Computed values

According to r²SCAN, the Cu_i^× defect in HfZrCu2Sn4 (space group #99) (32 atoms per supercell) has a largest shift of a host atom of 0.664 Å.
At the PBEsol+DMFT level, the FePt4Pd4(1 1 0) surface (space group #139) (slab thickness = 5.8 Å) shows a largest lasting moment of a d shell in the paramagnet of 2.987 μB and a largest instantaneous moment of a d shell of 3.111 μB.
At the r²SCAN level, the Mo_Ti defect in TiNb6Ga (space group #38) (substitution level 1/4) shows a substitution energy of 0.18 eV.
According to r²SCAN, TiW2Al9 (space group #69) has a mean distance from W to its 12 nearest neighbours of 2.777 Å.
At the r2SCAN+SOC level, the ZrPdSi(10-10) surface (space group #189) (slab thickness = 22.8 Å) shows a density of states within about 0.2 eV of the Fermi level of 0.463 states/eV per atom.
According to r²SCAN, a neutral Mn vacancy (site 2 of 2) in MnBi2Te4 (space group P-1) (28-atom cell) (remark: not the ground state) has a mean outward shift of the defect site's first shell of neighbours of 0.099 Å and a largest shift of a host atom of 0.196 Å.
According to HSE06, the Li_Ni defect in Sc4Ni2ZnGa (space group #166) (substitution level 1/8) has a substitution energy of 0.57 eV.
At the r²SCAN level, LiNbIrAl (space group #216) (remark: doubtful: the gap is so narrow that the bands may be inverted) shows a hole mass (harmonic mean over directions) of 0.244 m_e.
At the HSE06 level, YRh2B2C (space group Fmmm) shows a density of states within about 0.4 eV of the Fermi level of 0.230 states/eV per atom.
According to r²SCAN, the Bi_Mg^× defect (site 5 of 5) in Mg12In3Bi (space group #123) (32 atoms per supercell) has a mean outward shift of the defect site's first shell of neighbours of 0.061 Å and a largest shift of a host atom of 0.198 Å.
According to PBEsol, the Sn_In defect in Pd3Cu2In (space group #12) (substitution level 1/6) has a density of states within about 0.4 eV of the Fermi level of 0.306 states/eV per atom.
According to HSE06, HfAgZn (space group #189) (remark: doubtful: it includes the strain energy of another functional's geometry) has a formation energy of -0.01 eV per atom.
At the PBEsol level, Ti4VIr3 (space group #139) shows a volume of 14.4 Å³ per atom.
At the r2SCAN+SOC level, the (100) surface of LuCuAs2 (space group P4/nmm) (5.7 Å film) shows a work function of 4.59 eV.
At the PBEsol level, the Zr_i^× defect in Zr4InN (space group #10) (24 atoms per supercell) (remark: doubtful: the average over energy may be far from the value at the Fermi level itself, and can even change the other way) shows a density of states within about 0.4 eV of the Fermi level of 0.755 states/eV per atom.
According to PBEsol, HfZrPt12Ag2 (space group #139) has a volume of 15.6 Å³ per atom.